First-principles data

Task: estimate the PBEsol result for randomly distributed substitutional Rh on Si sites in RhSi [#62] (c = 12.0/100 per lattice site, or 24% relative to Si sites only) (remark: the lattice partly rebuilt itself on relaxing; a cell changed shape, which a film might not allow; not fully relaxed).
Answer: typical Si–Si NN distance 2.66 Å, typical separation of Si from its nearest Rh neighbour 2.35 Å and typical Rh–Rh NN distance 2.66 Å